{"formula": "Ag4Au2TaNbSe4S4", "sg": "Pmm2", "xc": "r2SCAN+SOC", "alloy formation enthalpy from the P4̄m2 parent compounds Ag₄Au₂TaNbS₈ and Ag₄Au₂TaNbSe₈ [meV/atom]": -3.672}